Calculated properties

Calculations on LaCo2Pt3 (Cmmm) with GGA-PBEsol yield a magnetic moment per atom of 0.59 Bohr magnetons per atom. With MACE-MPA-0 (machine-learned potential), we obtain for Co2Ag2TeO6 (C2/m) a Voigt–Reuss–Hill shear modulus of 21.89 GPa, a VRH Young's modulus of 59.25 GPa, a highest Γ-point phonon frequency of the simulation cell of 603.5 1/cm, a ν_VRH of 0.353, a speed of sound (longitudinal, polycrystalline) of 4.129 km/s and a v_t (polycrystal) of 1.968 km/s. Calculations on Fe2O3 (R-3c) with WC yield an average DOS within approximately ±0.4 eV of the Fermi level of 0.750 states/eV per atom, an electron spin polarization in an energy window around E_F of -76.09 % and a largest on-site spin moment of 0.950 μ_B. As measured, Fe2O3 (α, corundum, R-3c) has an ordered moment of 5 μB (for Fe). With r2SCAN+rVV10, we obtain for a Ti-on-Ru substitution in TlRuF6 (R-3) (sublattice concentration 1/4) a net spin magnetic moment per cell of 8 μ_B and a largest on-site spin moment of 1.762 μ_B. Calculations on VTa3Ti4N4 (I4mm) with r²SCAN yield a calculated band gap of 0.00 eV. Calculations on the NiRb2Br4Cl2 (101) surface (I4/mmm) (film 5.8 angstroms in thickness) with r2SCAN+rVV10 yield an E_vac − E_CBM of 5.68 eV. With GGA-PBEsol, we obtain for the 4H-Ag (10-11) surface (film 11.4 angstroms in thickness) a WF of 4.50 eV. As measured, Ag (Fm-3m) has a work function of 4.52 eV. Calculations on Ta substituting for Ti in Ti2Ru (I4/mmm) (1 in 18) with r2SCAN-L (remark: doubtful: it includes the strain energy of another functional's geometry) yield a substitution energy E_sub of 0.07 eV. With GGA-PBEsol, we obtain for CaAgCu3Ni (Cm) a volume per atom of 14.3 Å3/atom. Calculations on a neutral vacant Se site (site 2 of 3) in WSe6ICl6 (P-1) (28-atom supercell, elemental reference states) with HSE06+D3(BJ) (remark: doubtful: it includes the strain energy of another functional's geometry) yield a formation energy of 0.50 eV. With r²SCAN, we obtain for a neutral Al interstitial in SrMg2Au4Al (R-3m) (32-atom cell) an average DOS within approximately ±0.4 eV of the Fermi level of 0.320 states/eV per atom. Calculations on a neutral Sb interstitial in Nb4GeC2Sb (P-6m2) (32-atom cell) with r²SCAN yield a displacement d_max of the most displaced host atom of 3.248 Å. Calculations on a neutral Al-on-Sc antisite in Al2ScP3 (P-6m2) (24-atom supercell, elemental reference states) with DFT-LDA (remark: doubtful: it includes the strain energy of another functional's geometry) yield a formation energy of 2.95 eV. Calculations on CuAlNi6 (C2/m) with r²SCAN yield a magnetic moment per atom of 0.37 Bohr magnetons per atom. Calculations on the SnRh2 (110) surface (Pnma) (film 10.0 angstroms in thickness) with r²SCAN yield an average DOS within approximately ±0.2 eV of the Fermi level of 0.822 states/eV per atom. With DFT-LDA, we obtain for an Au-on-Cu substitution in Cu4RbSe3 (P4/mmm) (sublattice concentration 1/16) an average DOS within approximately ±0.4 eV of the Fermi level of 0.482 states/eV per atom.